{"formula": "Cu3Au-type ZrPt3", "case": "temperature: 1600", "xc": "PET-MAD corrected by r2SCAN, by classical dynamics", "mean linear thermal expansion coefficient from 300 to 1600 K by molecular dynamics with a DFT-corrected potential [×10⁻⁶ K⁻¹]": 10.5}